Simulation summary

r2SCAN+rVV10 gives Nb<sub>2</sub>GaC(0001) on YTaO<sub>4</sub>(001) a minimum interfacial distance of 2.03 angstrom and an interfacial dipole of 0.745 eV.